compound; symmetry; case; functional; remark; result
V_O with NH added, near the amorphous Al2O3/amorphous InGaZn4O7 interface; -; 0.2 Å deep in a-Al2O3, measured from interface 1; HISS; "one site in one model; shallow levels aren't counted; the passivant doesn't stay bonded at the defect"; "stable charge with the Fermi level at the VBM of amorphous InGaZn4O7 2 e; stable charge with the Fermi level at the CBM of amorphous InGaZn4O7 0.00 e"
ligand-exchange pathway from MoO2Cl2 + SiH2Cl2 to MoH(O)2Cl + SiHCl3 in the gas phase; -; -; transition-state theory with Eckart tunneling on CCSD(T)//ωB97X-D3(BJ); "not checked against measurements; its basis overbinds saddles with such heavy atoms, so the barrier is probably too low"; "log10 of the rate constant in cm³ molecule⁻¹ s⁻¹ (100 °C, high-pressure limit) -29.4; log10 of the rate constant in cm³ molecule⁻¹ s⁻¹ (200 °C, high-pressure limit) -26.4; log10 of the rate constant in cm³ molecule⁻¹ s⁻¹ (300 °C, high-pressure limit) -24.4; log10 of the rate constant in cm³ molecule⁻¹ s⁻¹ (400 °C, high-pressure limit) -23.0"
amorphous SiO2 film surface with an areal OH density of 4.1/nm²; -; "reaction O-[C4H12NSi]* + HfCpCl3 → O-Hf(C5H5)Cl2* + [C4H12NSi]Cl (HfCpCl3 = trichloro(cyclopentadienyl)hafnium) at a full inhibitor layer of bis(dimethylamino)dimethylsilane (bound by SiMe2(NMe2)2 + H* → SiC4H12N* + C2H7N; 2.1 per nm²), 1.45 nm² periodic slab, gas held at 10 Pa"; transition-state theory on rev-vdW-DF2//r2SCAN+rVV10; "not checked against measurements; one patch of a glass that a learned potential made; the slab has a lower form; with estimated vibrations"; "log10 of the net rate per site in s⁻¹, ignoring competing reactions (150 °C) -23.7; log10 of the net rate per site in s⁻¹, ignoring competing reactions (250 °C) -19.7; log10 of the net rate per site in s⁻¹, ignoring competing reactions (350 °C) -16.9"
4H-SiC; P63mc; Se on C's site, on the hexagonal site of C, net spin 0 μB at charge +2 and 1 μB at charge +1; r²SCAN; such energies were too low in their lab check; "vertical photoionization energy (electron release from charge +1) 1.22 eV; vertical emission energy if radiative (hole capture at charge +1) 1.39 eV"
amorphous oxide of Ga and Zn in the atomic ratio 1:1; -; metal atom (of those within 4 Å) whose 1s level changes most at an O vacancy (charge +2); HSE06 on r2SCAN geometries; "such values missed their lab check; a learned potential made the glass; some sites include a lasting rearrangement of the glass"; "size of the quadrupole coupling C_Q of ⁶⁷Zn (mean over 6 sites where that is Zn) 39.3 MHz; size of the quadrupole coupling C_Q of ⁶⁷Zn (lowest of 6 sites where that is Zn) 16.2 MHz; size of the quadrupole coupling C_Q of ⁶⁷Zn (highest of 6 sites where that is Zn) 56.4 MHz; scatter (1σ) of the size of the quadrupole coupling C_Q of ⁶⁷Zn (over 6 sites where that is Zn) 17.0 MHz; size of the quadrupole coupling C_Q of ⁶⁷Zn (mean over the 3 sites where it's bonded to 3 O) 54.1 MHz; size of the quadrupole coupling C_Q of ⁶⁷Zn (mean over the 3 sites where it's bonded to 4 O) 24.5 MHz"
OH-covered a-InGaZnO4 with 6.9 OH nm⁻²; -; "reaction O-GaMe2* + H2O → O-GaMe(OH)* + CH4 (co-reactant's ligand exchange; following O-H* + GaMe3 → O-GaMe2* + CH4; the grafted Ga is bonded to two O of the surface), cell cross-section 1.16 nm² parallel to the surface"; r2SCAN+rVV10; "one patch of a glass that a learned potential made; other bonds change too"; "zero-point correction to the activation barrier (from the adsorbed state) -0.12 eV; zero-point correction to the transition-state energy (relative to the separated reactants) -0.01 eV; zero-point correction to the reaction energy (from the separated reactants to the separated products) 0.06 eV"
perovskite cell of 4 SrTiO3 units with 3 of its strontium atoms replaced by barium; -; lowest arrangement found, (001) film at 0% biaxial strain, space group Pm, pseudocubic axes a ≤ b, single domain at 0 K and fixed strain; r2SCAN+rVV10 with PBEsol's Born charges and ε∞; "this method missed its lab check; for one orientation of the dopants; seems to include a switch that may be irreversible; the cell is polar, so this may be a frozen ferroelectric's response; omits the quantum motion that keeps real SrTiO3 non-polar"; "permittivity between fields of ±1 MV/cm (normal to the film) 277; polarization induced by 1 MV/cm (normal to the film, in the stiffer sense) 4.93 μC/cm²; energy density stored at 1 MV/cm (normal to the film, in the stiffer sense) 2.31 J/cm³"
gaseous GaMe2(OAc); -; name: (acetato)dimethylgallium; ωB97M-V without VV10//ωB97X-D3(BJ); -; dipole moment 0.74 D